Simulation summary

DFT (PBEsol) run on CaSc4Pd5 [No. 123], (110) face, slab thickness = 9.4 Å finished: electron work function = 3.47 eV
v2-sregTM run on AuBi2As, (11-20) film, about 10 Å thick (on the ordered crystal's own axes), with Ag for the outermost Au finished: electron work function = 4.22 eV
DFT (PBEsol) run on YZn2Ge2 [No. 63], (001) face, slab thickness = 4.0 Å finished: electron work function = 4.29 eV
WC run on Ca2Mg3Au2Ga [No. 8], (010) face, slab thickness = 10.9 Å finished: electron work function = 2.77 eV
rev-vdW-DF2 run on Ca2N, (11-20) slab, t ≈ 7 Å, outermost Ca atoms replaced with Mg (remark: doubtful: the pseudopotential, basis or grid may have caused an error) finished: electron work function = 3.11 eV
DFT-LDA run on Mg3Y3Pd2Au, (10-10) slab, with a thickness of about 13 Å, orientation given in the ordered crystal's own axes finished: electron work function = 3.37 eV
BEEF-vdW run on Ir3Rh [No. 139], (100) face, slab thickness = 3.8 Å finished: electron work function = 5.69 eV
HISS run on ScInAl, (11-20) slab, with a thickness of about 14 Å finished: electron work function = 4.30 eV
HSE06 hybrid DFT run on Ca6Pt5Au [No. 71], (001) face, slab thickness = 22.0 Å finished: electron work function = 2.90 eV
r2SCAN+D3(BJ) run on Ag2CuSn [No. 59], (100) face, slab thickness = 9.2 Å finished: electron work function = 4.54 eV
r2SCAN meta-GGA run on La6InSn2 [P-62m], (10-10) surface, 7.5 Å film finished: electron work function = 2.65 eV
HSE06 hybrid DFT run on Ta3Pd [No. 65], (010) face, slab thickness = 11.0 Å finished: electron work function = 4.51 eV
r2SCAN meta-GGA run on Pd3Ag4 [Immm], (010) surface, 5.9 Å film finished: electron work function = 4.60 eV
vdW-DF-C09 run on LaNiAu2 [No. 63], (001) face, slab thickness = 3.7 Å finished: electron work function = 4.35 eV
MS-PBEl run on FeIr2Pt [I-4m2], (100) surface, 7.6 Å film finished: electron work function = 5.18 eV
HSE06 hybrid DFT run on AgP2F12, two-dimensional crystal finished: electron work function = 10.35 eV
DFT (PBEsol) run on InTeS2 [No. 166], (10-10) face, slab thickness = 10.9 Å (remark: doubtful) finished: electron work function = 5.14 eV
r2SCAN meta-GGA run on Y2BiTe [No. 166], (11-20) face, slab thickness = 8.7 Å finished: electron work function = 3.37 eV
r2SCAN+SOC run on Y6RuSb2 [No. 189], (10-10) face, slab thickness = 21.1 Å finished: electron work function = 3.00 eV
DFT (PBEsol) run on YNi6Ge6 [No. 191], (10-11) face, slab thickness = 11.5 Å finished: electron work function = 4.73 eV
OFR2 run on RuRh4 [No. 166], (10-11) face, slab thickness = 6.9 Å finished: electron work function = 4.75 eV
r2SCAN+SOC run on NpSi [Cmcm], (001) surface, 17.0 Å film finished: electron work function = 4.17 eV
DFT-LDA run on Zr2MoGe2 [No. 127], (101) face, slab thickness = 9.9 Å finished: electron work function = 4.00 eV
MGGAC run on ordered NbW0.5Mo0.5 [No. 216], (110) face, slab thickness = 6.8 Å finished: electron work function = 4.77 eV